DFT results

VSc3O4Br4 [Fmm2] (at 3 GPa) was studied in rVV10, where its lowest optical-branch frequency at the BZ center (negative for an imaginary mode) equals 57.24 cm⁻¹.
ordered SrTe0.25Se0.75 [R-3m] was studied in MN15, where its calculated minimum direct band gap equals 4.248 eV.
Within r²SCAN, ordered SrZn0.5Hg1.5Al2 [Amm2] is found to have a DOS within ~0.4 eV of EF of 0.316 states/eV per atom, an ω_max(Γ) of the simulation cell of 271.5 cm⁻¹ and an energy of mixing ΔE_mix (reference states: SrZn2Al2 and SrHg2Al2, both in space group I4/mmm) of -11.38 meV atom⁻¹.
Within HSE, the cobalt tin iodide CoSn2I6 [C2/m] is found to have a calculated VBM–CBM gap of 1.64 eV.
Within r2SCAN+rVV10, CaCo2SiSn [I4mm] is found to have a formation enthalpy of -0.34 eV/atom.
Within r²SCAN, ZrNbVN3 [Cm] is found to have a resistivity ρ at 300 K of 47.7 μΩ·cm.
the niobium molybdenum nitride Nb3Mo3N4 [P4mm] was studied in GGA-PBEsol, where its formation enthalpy equals -0.88 eV/atom.
Within HSE, AgBTeSe [I2_12_12_1] is found to have a calculated VBM–CBM gap of 1.88 eV.
Within GFN1-xTB (tight binding), the beryllium copper iodide BeCu2I4 [I-42m] is found to have a volume of 30.5 Å³/atom.
Within GGA-PBEsol, ordered Sc0.8Al0.2N [I4/m] is found to have a lowest optical-branch frequency at the BZ center (negative for an imaginary mode) of 111.5 cm⁻¹.
Within PET-OMAD-S (machine-learned potential), NbWMo4 [P-1] is found to have a volume of 15.7 Å³/atom.
Within PET-OMat-S (machine-learned potential), the Ru-Pt-Ni compound RuPt3Ni2 [P3m1] is found to have a compression modulus of 234 GPa.
the Mn-Ir-Al compound MnIr2Al [Fm-3m] (on the lattice of MnCo2Al) was studied in HSE, where its lowest optical-branch frequency at the BZ center (negative for an imaginary mode) equals 168.1 cm⁻¹.
Within r²SCAN, paramontroseite VO2 [Pnma] (+5.4% shear strain between [001] and [100]) (remark: without LO-TO splitting) is found to have a highest phonon wavenumber at q = 0 (without LO–TO splitting) of 625 cm⁻¹. In the lab, unstrained VO2 (low-temperature phase, P21/c) shows a highest zone-centre phonon of 710 cm⁻¹ (infrared-active, E perpendicular to a_m, infrared spectroscopy).
Within LDA, the lithium tin arsenide LiSnAs [R-3m] (-1% biaxial strain in the (10-10) plane) is found to have a strain energy Es of 1.307 meV atom⁻¹ and a half-trace of the in-plane stress tensor (compression negative) of -0.884 GPa.
the V-Mo compound VMo [Fd-3m] was studied in r²SCAN, where its compression modulus equals 234 GPa.